DFT results

formula	symmetry	method	remark	E_f [eV per atom]
Au1 Ga1 La1 Zn2	No. 107	vdW-DF3-opt1	doubtful: it includes the strain energy of another functional's geometry	-0.55